Calculated properties

r2SCAN predicts that triclinic CuMgSO4F [P-1, #2] has a density of 3.59 g/cm³, an energy above competing phases of 83 meV/atom and a cohesive energy of 4.50 eV/atom.